First-principles data

Q: What does PET-OMAD-S (machine-learned potential) give for NbW2 (1 0 0) [Cmmm] (4.8 Å thick film)?
A: The E_surf is 3.62 J m-2.

Q: What does PBEsol give for V4ZnGeC2 (11-20) [P-6m2] (4.4 Å thick film)?
A: The E_surf is 2.75 J m-2.

Task: estimate the optB88-vdW result for ScTi2PtN (1 0 0) [I4/mcm] (8.5 Å thick film) (remark: doubtful: it includes the strain energy of another functional's geometry).
Answer: E_surf 2.18 J m-2

Task: estimate the PBEsol result for LaRhPtAl2 (1 0 0) [P4/nmm] (8.7 Å thick film).
Answer: E_surf 1.54 J m-2